DFT results

DD-PBE0 on HSE06 geometries predicts that V_Al–H_i in theta-alumina in C2/m (charge -1, spin 1/2, on the Al site with 4 O at a mean 1.77 Å, about Cs symmetry, nucleus: Al with 4 O at 1.73 to 1.79 Å, 3.19 Å from the atom with the most spin) (remark: the sign means little, as η is near 1) has a quadrupole coupling constant C_Q(²⁷Al) of -5.16 MHz.